Computed values

| crystal | space group | system | theory | remark | net unpaired spin inside the atomic Voronoi polyhedron [electrons] |
|---|---|---|---|---|---|
| monoclinic HfO2 | P21/c, No. 14 | Sn_Hf-F_O complex, charge 0, spin 1/2, on the O site with 3 Hf at a mean 2.08 Å, about C1 symmetry, nucleus: Hf with 7 O at 2.01 to 2.29 Å, 3.84 Å from the atom with the most spin | PBEsol on HSE06 geometries | this charge is never the stable one | 0.007 |